DFT results

[r²SCAN+rVV10] TlKCl2 (No. 139): density ρ = 4.88 g/cc, formation energy ΔE_cp relative to the most competing phases = 19 meV per atom, E_coh = 3.21 eV/atom
[DFT-r2SCAN] Re2MgSr4O12 (No. 166): density ρ = 6.58 g/cc, E_coh = 5.72 eV/atom